DFT results

With DFT (r2SCAN), we obtain for MgZnPbMnO6 [R3] a mean electron mass of 0.86 m_e. With N12, we obtain for the (010) surface of W2Si [Fddd] (6.3 Å film) (remark: doubtful: it includes the strain energy of another functional's geometry) a surface energy of 2.89 J/m2. Calculations on Cd replacing vanadium (Cd_V) in D022 VAl3 (1 out of 9) with DFT (LDA) yield a density of states within about 0.4 eV of the Fermi level of 0.405 states/eV per atom. Calculations on FeNi5(110) [P4/mmm, tetragonal] (d_slab = 3.5 Å) with SOGGA yield a net moment of 1.08 μB/atom.